With r²SCAN, we obtain for AlSiP (R3m) (for T = 600 K) a frequency at 50% cumulative lattice thermal conductivity of 108 cm^-1 and a frequency at 90% cumulative lattice thermal conductivity of 211 cm^-1.
With r²SCAN, we obtain for LiGaW$_2$O$_8$ (P2/c) (for T = 300 K) a frequency at 50% cumulative lattice thermal conductivity of 66 cm^-1 and a frequency at 90% cumulative lattice thermal conductivity of 214 cm^-1.
With r²SCAN, we obtain for orthorhombic AgMnSnS₄ (No. 74) (temp. 300 K) a frequency at 50% cumulative lattice thermal conductivity of 35 cm^-1 and a frequency at 90% cumulative lattice thermal conductivity of 149 cm^-1.
Calculations on parawollastonite (CaSiO3) (P21/c) (at 600 K) with r²SCAN yield a frequency at 50% cumulative lattice thermal conductivity of 68 cm^-1 and a frequency at 90% cumulative lattice thermal conductivity of 300 cm^-1.
Calculations on Sc$_3$AlO$_6$ (R$\bar{3}$) (for T = 300 K) with r²SCAN yield a frequency at 50% cumulative lattice thermal conductivity of 102 cm^-1 and a frequency at 90% cumulative lattice thermal conductivity of 240 cm^-1.
Calculations on In$_2$AlVO$_6$ (R3) (for T = 300 K) with r²SCAN+U yield a frequency at 50% cumulative lattice thermal conductivity of 69 cm^-1 and a frequency at 90% cumulative lattice thermal conductivity of 136 cm^-1.
With r²SCAN+rVV10, we obtain for Ba$_2$LaInS$_5$ (Cmc2$_1$) (for T = 300 K) a frequency at 50% cumulative lattice thermal conductivity of 47 cm^-1 and a frequency at 90% cumulative lattice thermal conductivity of 111 cm^-1.
Calculations on CuO (cupric oxide) (P4$_2$/mmc) (for T = 300 K) with r²SCAN yield a frequency at 50% cumulative lattice thermal conductivity of 85 cm^-1 and a frequency at 90% cumulative lattice thermal conductivity of 186 cm^-1.
With r²SCAN+U, we obtain for AgPdCrO4 (Imma) (at 600 K) a frequency at 50% cumulative lattice thermal conductivity of 100 cm^-1 and a frequency at 90% cumulative lattice thermal conductivity of 309 cm^-1.
Calculations on Sr$_4$HfZr$_3$O$_{12}$ (P$\bar{1}$) (for T = 600 K) with r²SCAN yield a frequency at 50% cumulative lattice thermal conductivity of 66 cm^-1 and a frequency at 90% cumulative lattice thermal conductivity of 322 cm^-1.
Calculations on MnFeTi$_2$O$_6$ (P1) (for T = 300 K) with r²SCAN+U yield a frequency at 50% cumulative lattice thermal conductivity of 74 cm^-1 and a frequency at 90% cumulative lattice thermal conductivity of 204 cm^-1.
Calculations on Zn3BeS4 (P-43m) (at 600 K) with r²SCAN yield a frequency at 50% cumulative lattice thermal conductivity of 57 cm^-1 and a frequency at 90% cumulative lattice thermal conductivity of 114 cm^-1.